DFT results

formula	system	theory	remark	result
shorted FeCAP made of (001)-oriented Pca21 Hf0.5Zr0.5O2 and (111)-oriented, titanium-terminated TiN electrodes	8 cation planes thick, ordered alloy, rock-salt TiN strained to fit the film, abrupt single-domain model, polarization counted from cubic fluorite, with Nb in place of all the outermost cations and 1/2 O added for each outermost cation at its top interface, polarized toward the top interface	spin-polarized r2SCAN+rVV10 on geometries relaxed without spin	the same calculation in HSE06 missed its lab check	electron barrier height for polarization directed away from the interface 0.94 eV; E_C − E_F at the interface that the polarisation points towards 1.33 eV; hole Schottky barrier height with polarization pointing away from the interface 3.68 eV; p-type Schottky barrier with polarisation pointing towards the interface 3.28 eV
shorted FeCAP made of (001)-oriented Pca21 Hf0.5Zr0.5O2 and (111)-oriented, tantalum-terminated TaN electrodes	8 cation planes thick, ordered alloy, rock-salt TaN strained to fit the film, abrupt single-domain model, polarization counted from cubic fluorite, with 1/2 H added for each outermost cation at its top interface, polarized toward the top interface	spin-polarized r2SCAN+rVV10 on geometries relaxed without spin	the same calculation in HSE06 missed its lab check; an electrode reconstructed	electron barrier height for polarization directed away from the interface 1.02 eV; E_C − E_F at the interface that the polarisation points towards 0.97 eV; hole Schottky barrier height with polarization pointing away from the interface 3.61 eV; p-type Schottky barrier with polarisation pointing towards the interface 3.66 eV
short-circuited Mo(110)/HfO2(001)/Mo(110) capacitor with a polar Pca2_1 film	8 cation planes thick, bcc Mo strained to fit the film, abrupt single-domain model, polarization counted from cubic fluorite, with 1/2 O added for each outermost cation at its top interface, polarized toward the top interface	PBEsol with a finer k-mesh on r2SCAN+rVV10 geometries	the same calculation in HSE06 missed its lab check	electron barrier height for polarization directed away from the interface 1.58 eV; E_C − E_F at the interface that the polarisation points towards 1.43 eV; hole Schottky barrier height with polarization pointing away from the interface 2.79 eV; p-type Schottky barrier with polarisation pointing towards the interface 2.94 eV
short-circuited TiN(111)/Al0.67Sc0.33N(0001)/TiN(111) capacitor with a wurtzite film and Ti-terminated electrodes	8 cation planes thick, ordered alloy with zigzag chains of the rarer cation, rock-salt TiN strained to fit the film, abrupt single-domain model, with Hf in place of all the outermost cations at its top interface, polarized away from the top interface	RPBE on r2SCAN+rVV10 geometries	the same calculation in HSE06 missed its lab check; the electrode is strained by up to 5.6%	electron barrier height for polarization directed away from the interface 0.65 eV; E_C − E_F at the interface that the polarisation points towards 1.66 eV; hole Schottky barrier height with polarization pointing away from the interface 2.43 eV; p-type Schottky barrier with polarisation pointing towards the interface 1.42 eV
shorted FeCAP made of (001)-oriented Pca21 ZrO2 and (111)-oriented, nitrogen-terminated TiN electrodes	8 cation planes thick, rock-salt TiN strained to fit the film, abrupt single-domain model, polarization counted from cubic fluorite	HSE06 band edges on the r2SCAN+rVV10 line-up	this method missed its lab check; an electrode reconstructed	electron barrier height for polarization directed away from the interface 2.80 eV; E_C − E_F at the interface that the polarisation points towards 4.39 eV; hole Schottky barrier height with polarization pointing away from the interface 2.79 eV; p-type Schottky barrier with polarisation pointing towards the interface 1.20 eV
short-circuited TiN(111)/AlN(0001)/TiN(111) capacitor with a wurtzite film and Ti-terminated electrodes	8 cation planes thick, rock-salt TiN strained to fit the film, abrupt single-domain model, with 1/3 N added for each outermost cation at its top interface, polarized away from the top interface	RPBE on r2SCAN+rVV10 geometries	the same calculation in HSE06 missed its lab check	electron barrier height for polarization directed away from the interface 2.60 eV; E_C − E_F at the interface that the polarisation points towards 2.18 eV; hole Schottky barrier height with polarization pointing away from the interface 1.73 eV; p-type Schottky barrier with polarisation pointing towards the interface 2.15 eV
short-circuited SrIrO3(001)/wurtzite GaN(0001)/SrIrO3(001) capacitor with IrO2-terminated electrodes	8 cation planes thick, cubic perovskite SrIrO3 strained to fit the film, single domain	spin-polarized r2SCAN+rVV10 on geometries relaxed without spin	the same calculation in HSE06 missed its lab check; an electrode reconstructed; an interface reacted; sensitive to spin; in GaN, electron barriers came out too high and hole barriers too low	electron barrier height for polarization directed away from the interface 1.11 eV; E_C − E_F at the interface that the polarisation points towards 1.14 eV; hole Schottky barrier height with polarization pointing away from the interface 1.22 eV; p-type Schottky barrier with polarisation pointing towards the interface 1.19 eV
short-circuited Pt(111)/wurtzite Al0.67Sc0.33N(0001)/Pt(111) capacitor	8 cation planes thick, ordered alloy with zigzag chains of the rarer cation, fcc Pt strained to fit the film, abrupt single-domain model, with W in place of the metal of the electrode's first plane at its top interface, polarized toward the top interface	HSE06 band edges on the r2SCAN+rVV10 line-up	this method missed its lab check; an electrode reconstructed	electron barrier height for polarization directed away from the interface 2.15 eV; E_C − E_F at the interface that the polarisation points towards 1.88 eV; hole Schottky barrier height with polarization pointing away from the interface 2.01 eV; p-type Schottky barrier with polarisation pointing towards the interface 2.28 eV
shorted Hf0.5Zr0.5O2 FeCAP (Pca21 phase, (001) orientation) with RuAl(110) on both sides	8 cation planes thick, ordered alloy, CsCl-type RuAl strained to fit the film, abrupt single-domain model, polarization counted from cubic fluorite, with 1 O added for each outermost cation at its top interface, polarized away from the top interface	LDA on r2SCAN+rVV10 geometries	the same calculation in HSE06 missed its lab check; an electrode reconstructed	electron barrier height for polarization directed away from the interface 1.38 eV; E_C − E_F at the interface that the polarisation points towards 1.44 eV; hole Schottky barrier height with polarization pointing away from the interface 2.62 eV; p-type Schottky barrier with polarisation pointing towards the interface 2.56 eV
a shorted capacitor of polar (Pca21) Hf0.5Zr0.5O2 (001) between SrO-ended SrVO3(001) electrodes	8 cation planes thick, ordered alloy, cubic perovskite SrVO3 strained to fit the film, abrupt single-domain model, polarization counted from cubic fluorite	PBEsol with a finer k-mesh on r2SCAN+rVV10 geometries	the same calculation in HSE06 missed its lab check; the electrode is strained by up to 6.8%; sensitive to spin	electron barrier height for polarization directed away from the interface 1.31 eV; E_C − E_F at the interface that the polarisation points towards 2.06 eV; p-type Schottky barrier with polarisation pointing towards the interface 1.98 eV
SrMoO3(001)/PbTiO3(001)/SrRuO3(001) stack, listed top to bottom, with both electrodes SrO-terminated and tetragonal P4mm PbTiO3, short-circuited	17 cation planes thick, ending in TiO2, cubic perovskite SrRuO3 and cubic perovskite SrMoO3 strained to fit the film, abrupt single-domain model, polarized away from the top interface, reached by spontaneous reversal from the opposite polarity	LDA on r2SCAN+rVV10 geometries	the same calculation in HSE06 missed its lab check; carriers spilled into the film in r2SCAN+rVV10, so barriers and fields reflect a pinned band edge, not the interface	electron barrier height for polarization directed away from the interface 0.55 eV; E_C − E_F at the interface that the polarisation points towards -0.31 eV; hole Schottky barrier height with polarization pointing away from the interface 1.02 eV; p-type Schottky barrier with polarisation pointing towards the interface 1.88 eV
short-circuited Mo(110)/ZrO2(001)/Mo(110) capacitor with a polar Pca2_1 film	10 cation planes thick, bcc Mo strained to fit the film, abrupt single-domain model, polarization counted from cubic fluorite	RPBE on r2SCAN+rVV10 geometries	the same calculation in HSE06 missed its lab check	electron barrier height for polarization directed away from the interface 1.25 eV; E_C − E_F at the interface that the polarisation points towards 1.23 eV; hole Schottky barrier height with polarization pointing away from the interface 2.69 eV; p-type Schottky barrier with polarisation pointing towards the interface 2.71 eV